[r2SCAN+rVV10//rev-vdW-DF2] bimolecular surface reaction of Al(CH₃)₂ and RhCl(CO)₂ adsorbates to Al(CH₃)₂Cl and Rh(CO)₂ adsorbates on the (100) face of rhodium (remark: the same calculation in rev-vdW-DF2 missed its lab check): Ea relative to separately adsorbed reactants = 0.38 eV
[r2SCAN+rVV10//rev-vdW-DF2] the reaction Ru(dmpd)2* + O* → Ru(CH3C(CH)CHC(CH2)CH3)(dmpd)* + OH* on Ru(0001) precovered with 5.0 O per nm², 1.59 nm² cell, dmpd: 2,4-dimethylpentadienyl (remark: the same calculation in rev-vdW-DF2 missed its lab check on clean surfaces' barriers): Ea relative to separately adsorbed reactants = 1.24 eV